DFT results

## TiAs2S6 in No. 146
r2SCAN+D3(BJ)-ATM results
mh* (harmonic average over directions): 1.451 mₑ

## HfGeO4 in P-421m
HLE17 results
mh* (harmonic average over directions): 2.276 mₑ

## LuFClI in No. 160
HSE06+D3(BJ) results
remark: doubtful
mh* (harmonic average over directions): 0.572 mₑ

## NaCu2PSe4 in I-42m
PBEsol+U results
mh* (harmonic average over directions): 0.766 mₑ

## K2Ca2PAs in No. 99
DFT (r2SCAN) results
remark: doubtful
mh* (harmonic average over directions): 1.415 mₑ

## HgMg3Se3Te in No. 156
DFT (r2SCAN) results
mh* (harmonic average over directions): 0.288 mₑ

## BeCd2Zn5Te8 in R3m
DFT (r2SCAN) results
mh* (harmonic average over directions): 0.319 mₑ

## Cd2ZnSeTe2 in P3m1
DFT (PBEsol) results
mh* (harmonic average over directions): 0.145 mₑ
G_Hill: 16.90 GPa
Young's modulus E in the Hill approximation: 45.26 GPa
c11: 73.23 GPa
c12: 34.50 GPa